Calculated properties

Crystal, Space group, System, Theory, Remark, Result
HfAuGa(11-20) slab, "P-6m2, hexagonal", -, r2SCAN, -, work function φ 4.68 eV
Ti4MoCo(1 0 0) slab, "Cmmm, orthorhombic", -, r2SCAN, -, γ_surf 2.04 J/m²
AlSiCN, "P3m1, trigonal", -, G0W0 with the Wannier-Mott model (from r²SCAN), "estimated for the indirect exciton, with the direct one at 5.72 eV, and with the binding by the Wannier-Mott model", calculated optical band gap (G0W0-BSE) 4.81 eV
SrV2O5, "Pmmn, orthorhombic", -, r²SCAN+U, -, bulk modulus K 71 GPa
Ca3FeRhO6(12-32) slab, "R-3c, rhombohedral", -, r2SCAN, -, γ_surf 1.26 J/m²
YPd2B(10-11) slab, "P6222, hexagonal", -, r2SCAN, -, work function φ 2.95 eV
CaLa3H8, Pm-3m, (221) surface, r2SCAN, -, γ_surf 0.74 J/m²
ilmenite-type CuVO3, "R-3, rhombohedral", -, HSE06, -, calculated band gap E_g 1.45 eV
Ag2ZnSnSe2S2, "C2, monoclinic", -, G₀W₀@r²SCAN (with r²SCAN's spin-orbit coupling added), -, calculated minimum direct band gap (G0W0+SOC) 1.36 eV; calculated G₀W₀+SOC gap difference E_g(direct) − E_g(fundamental) 0.00 eV
PbSc2O2, "I4/mmm, tetragonal", -, r2SCAN, -, heat of formation -2.68 eV per atom
A15 V3Al, -, -, r2SCAN, -, density 5.26 g/cc; formation energy with respect to competing phases 96 meV/atom; E_coh 4.58 eV per atom; electronic density of states at the Fermi level N(E_F) 0.90 per eV per atom
Co3Pd, P63/mmc, -, r2SCAN, -, heat of formation 0.01 eV per atom
CsSmMnSe3, "Cmcm, orthorhombic", -, r²SCAN+DMFT at 600 K, 4f levels left out, "magnetic-ion character at the poorer band edge in DMFT, set to 0 if gapless or if a wide band determines the gap 21 %"
NiPd2, I4/mmm, -, r2SCAN, -, magnetization M 0.54 μB per atom
Ca5Cu6O12(1 2 0) slab, "P2/c, monoclinic", -, r2SCAN, -, γ_surf 0.83 J/m²
Ca2Ge, Pnma, -, r2SCAN, -, heat of formation -0.73 eV per atom